First-principles data

Calculations on monoclinic Cu2F6Na (space group No. 12) with r2SCAN meta-GGA yield a gravimetric energy density as a cathode for Na-ion batteries of 574 Wh/kg.